Computed values

When the encounter complex in the gas-phase silyl-transfer reaction between GaF$_{3}$ and Si$_{2}$Cl$_{6}$ yielding Ga(SiCl$_{3}$)F$_{2}$ and SiCl$_{3}$F (singlet) is calculated with ωB97X-D3(BJ), the Si-F distance (bond that the reaction forms) is 2.88 Å and the Si-F Mayer bond order (bond that the reaction forms) is 0.04.
When the first transition state in the aqueous cleavage of the Si-F bond of Si(OH)3-F by OH⁻ (1 further explicit water, etchant at 1 mol/L, associative path; at this point: Si-O forms and H transfer) is calculated with B3LYP-D4/C-PCM, the Si-F distance (bond to the leaving group) is 1.632 Å, the magnitude of the imaginary frequency is 160 cm-1, the Si-O distance (forming bond) is 2.513 Å and the angle between the forming bond and the bond to the leaving group is 173 degrees.
We ran ωB97X-V on the transition state of the gas-phase ligand exchange WOF4 + SiH3N(CH3)2 → WO(N(CH3)2)F3 + SiH3F (singlet path) and found that its Si-F distance (forming bond) is 1.79 Å and its Si-F Mayer bond order (forming bond) is 0.64.
We ran ωB97X-D3(BJ) on SiCl$_{3}$F + HF → SiCl$_{2}$F$_{2}$ + HCl (gas-phase protonolysis) and found that its Si-F distance (new bond in the first product) is 1.58 Å, its Si-F Mayer bond order (new bond in the first product) is 1.19, its Hirshfeld charge on the Si in the first product is 0.50 e, its H-Cl distance (new bond in the second product) is 1.28 Å and its H-Cl Mayer bond order (new bond in the second product) is 0.99.